compound; space group; system; measured; method; remark; result
(110) Ni4 Pt1 surface; No. 87; 8.0 Å thick film; -; EAM (force field); -; surface energy 2.37 J/m²
CdCN2; R-3m; (11-20) surface, 12.3 Å film; -; sX-LDA; -; calculated smallest direct gap 2.878 eV
Rh2 Sn2 Sr1; No. 129; neutral missing Rh atom (VRh) (5-fold site), supercell size: 30 atoms; -; SOGGA; -; density of states within about 0.4 eV of the Fermi level 0.580 states/eV per atom
ordered Hf1.5Zr0.5N; No. 164; neutral native Zr interstitial (Zr_i), 36-atom supercell, referenced to the pure elements; -; SG4; doubtful: it includes the strain energy of another functional's geometry; formation energy 5.71 eV
Nb6CN2; P-31m; (10-10) surface, 4.6 Å film; -; r²SCAN; -; density of states within about 0.2 eV of the Fermi level 0.661 states/eV per atom
ordered Mg0.5Hg0.5Se; No. 31; Cl substituting for Se (ClSe) (next to 1 Hg and 3 Mg), 1/16 substitution; -; r²SCAN; -; substitution energy -0.07 eV
(11-20) wurtzite gallium(III) phosphide surface; -; 3.8 Å thick film; GaP (cubic, F-43m): electron affinity 4 eV; GGA-PBEsol; -; electron affinity 3.89 eV
N2 Sc3; No. 164; C substituting for N (CN), 1/14 substitution; -; r²SCAN; -; substitution energy 2.39 eV
Ba2 Hf2 O8 Zr1; No. 12; -; -; r²SCAN; -; volume 16.4 Å³ per atom
(100) Al1 La2 Ru2 surface; No. 71; 4.0 Å thick film; -; r2SCAN+SOC; doubtful: it includes the strain energy of another functional's geometry; surface energy 1.04 J/m²
Ir1 Nb2 Rh1; No. 123; Ni substituting for Rh (NiRh), 25% Ni-doped; -; r2SCAN-L; -; density of states within about 0.4 eV of the Fermi level 0.847 states/eV per atom
(100) Cr3 Rh4 surface; No. 12; 8.2 Å thick film; -; r²SCAN; doubtful; "density of states within about 0.2 eV of the Fermi level 1.181 states/eV per atom; spin polarisation near the Fermi level 17.97 %; largest spin moment on one atom 3.418 μB"